Simulation summary

At the HSE06 level, Ca2HfOS3 (Immm) shows a volume of 21.0 Å3/atom.
At the r2SCAN+rVV10 level, NaIn2Br3 (Immm) shows a mh* (harmonic average over directions) of 0.568 m₀.
According to r2SCAN, TaNi5 (P-62m) (on the lattice of VNi5) (remark: without LO-TO splitting) has a maximum zone-center phonon frequency (no LO-TO splitting) of 335 cm^-1.
At the HSE06 level, HfNi6Sn (P-6m2) shows a volume of 12.5 Å3/atom.
According to SevenNet-0 (machine-learned potential), wurtzite magnesium telluride has a ΔHf of -0.90 eV/atom. Experimentally, it has a formation enthalpy of -209.3 kJ/mol (wurtzite, 298 K).
According to r2SCAN, Ti5MoAu2 (P-4m2) has a volume of 16.2 Å3/atom.
At the PBEsol level, AlIn2Ga2As5 (Cm) shows a volume of 24.8 Å3/atom.
At the PBEsol+DMFT level, ZrPdNiSn (F-43m) shows a maximum PM-phase persistent d-shell moment of 0.076 μB, a highest instantaneous on-site magnetic moment of the d electrons of 0.970 μB and a quasiparticle mass renormalization of 1.173.